Simulation summary

Crystal & Symmetry & Functional & Result \\
\hline
Al3 F13 K2 Tl2 & #11 & r2SCAN+rVV10 & volumetric mass density 4.65 g/cm^3; energy relative to competing phases 23 meV per atom \\
Br3 K1 Ni1 & #62 & r2SCAN+rVV10 & enthalpy of formation -1.20 eV atom⁻¹ \\
Al3 Ni3 Si4 & #107 & DFT-r2SCAN & net magnetic moment μ 0.00 μB/atom \\
Ru1 S1 Se1 & #198 & r2SCAN+rVV10 & volumetric mass density 7.27 g/cm^3; atomisation energy per atom 4.78 eV atom⁻¹ \\
ordered Mg$_{0.4}$Cd$_{0.6}$S & #160 & DFT-r2SCAN & enthalpy of formation -1.15 eV atom⁻¹ \\
Sc3Be4Ge2 & P-3m1 & DFT-r2SCAN & volumetric mass density 3.94 g/cm^3; energy relative to competing phases 112 meV per atom; atomisation energy per atom 4.35 eV atom⁻¹; Fermi-level density of states 0.49 per eV per atom \\
AlB2-type hafnium diboride & - & DFT-r2SCAN & net magnetic moment μ 0.00 μB/atom \\
ZnBe2MoN4 & Pmn21 & r2SCAN+rVV10 & volume per atom 9.8 Å^3/atom \\
LiNbN2 & Pc & r2SCAN+rVV10 & volumetric mass density 4.75 g/cm^3; atomisation energy per atom 5.61 eV atom⁻¹ \\
As6 Cd4 Pd7 & #229 & DFT-r2SCAN & volume per atom 17.5 Å^3/atom \\
F9 Fr3 Mn2 & #5 & r2SCAN+U+rVV10 & computed smallest direct gap 1.86 eV \\
F6 Ni2 Pd1 & #136 & DFT-r2SCAN & shear modulus 30 GPa; Young's modulus of elasticity 84 GPa \\